Calculated properties

crystal  space group  system  theory  result
Bi2In2Sb2Te9  C2/m, monoclinic  -  HSE06+D3(BJ)  theoretical bandgap 0.28 eV
ordered GaAs0.8Sb0.2  I-4m2, tetragonal  (100) face, film thickness 8.1 Å  HSE06  surface energy γ 0.60 J/m2
Pb6CdSnS8  P2/m, monoclinic  -  HSE06  theoretical widest DOS gap near the Fermi level EF 0.511 eV; theoretical electronic gap between occupied and empty levels 0.511 eV
Nb2V2C3  C2/m  -  PBEsol  N(E) within ~0.2 eV of EF 0.518 states/eV per atom